With r2SCAN+rVV10, we obtain for free-standing TiO2(001) (α-PbO2-type parent phase, Pbcn, No. 60, thickness of 6 cation layers) (hkl for a 4.5 × 5.5 × 4.9 Å cell, 2×1 in-plane cell, +3 H2O per face per 50 Å²) (remark: not checked against measurements) a surface stress along the 9.07 Å cell edge (tensile positive) of -0.29 N/m, a surface stress σs perpendicular to the 9.07 Å cell vector (negative if compressive) of 0.06 N/m and an absolute shear surface stress along the 9.07 Å lattice vector of 0.27 N/m.